Computed values

- bare TiN(100), reaction Mo(cht)(CO)3 → C10H7MoO3* + H* (by C-H scission, on the surface's metal atoms; Mo(cht)(CO)3 = tricarbonyl(cycloheptatriene)molybdenum) at a full inhibitor layer of 3-hexyne (bound by hexyne → C6H9* + ½ H2; 2.8 per nm²), 1.78 nm² cell: r²SCAN+rVV10 Bader charge of the reacting Ti atom at the transition state 1.89 e, Bader charge of the reacting C atom at the transition state -0.02 e, Bader charge of the reacting H atom at the transition state -0.35 e